(CH3)3SiCl adsorbed on bare Cu(111) (coverage 1.14 per nm², intact) was studied in r2SCAN+rVV10, where its shortest Cl-Cu bond length between adsorbate and surface equals 2.64 angstrom and its largest change in Si–Cl bond distance upon adsorption equals 0.039 angstrom.